Within r2SCAN+U, MnTiO3 (R-3c) is found to have an ab-plane hole mass of 6.1 m₀ and a c-axis hole effective mass of 6.6 m₀.

AgAuO2 (C2/m) was studied in r2SCAN+rVV10, where its hole effective mass along the b axis equals 0.59 m₀, its hole effective mass mh* at 4° from [001] equals 1.1 m₀ and its valence-band hole effective mass at an angle of 4° to the reciprocal axis a* equals 2.8 m₀.

iron tungstate (Pbcn) was studied in r2SCAN+U, where its hole effective mass along the b axis equals 36 m₀ and its hole effective mass along the a axis equals 44 m₀.

LaCuSe2 (P3m1) was studied in r2SCAN+rVV10, where its ab-plane hole mass equals 0.56 m₀ and its c-axis hole effective mass equals 1.2 m₀.

Rb2NpCl4F2 (C2/m) was studied in r2SCAN+rVV10, where its hole effective mass along the b axis equals 21 m₀ and its c-axis hole effective mass equals 29 m₀.

Within r2SCAN+rVV10, Y3Ag4InS8 (R-3m) is found to have an ab-plane hole mass of 0.78 m₀ and a c-axis hole effective mass of 0.65 m₀.

Within r2SCAN+rVV10, LiRhCl4 (P2/m) is found to have a hole effective mass along the b axis of 1.7 m₀, a mh* (4° from c*) of 3.3 m₀ and a hole band mass in a direction inclined at 4° to [100] of 6.5 m₀.

Li3LuBr6 (C2) was studied in r2SCAN+rVV10, where its mh* (7° from c*) equals 1.1 m₀, its hole band mass in a direction inclined at 7° to [100] equals 2.4 m₀ and its hole effective mass along the b axis equals 3.6 m₀.

CoRuO4 (P21/c) was studied in r2SCAN+U, where its hole band mass in a direction inclined at 13° to [100] equals 2.0 m₀, its hole effective mass along the b axis equals 2.3 m₀ and its mh* (13° from c*) equals 6.6 m₀.

Cd2NiPaO6 (C2/m) was studied in r2SCAN+U, where its valence-band hole effective mass at an angle of 5° to the reciprocal axis a* equals 0.50 m₀, its hole effective mass mh* at 5° from [001] equals 3.0 m₀ and its hole effective mass along the b axis equals 3.2 m₀.

Cs4CdNi3F12 (R-3m) was studied in r2SCAN+U, where its ab-plane hole mass equals 50 m₀.

LiAgCeCl6 (P-31c) was studied in r2SCAN+rVV10, where its ab-plane hole mass equals 3.9 m₀ and its c-axis hole effective mass equals 3.4 m₀.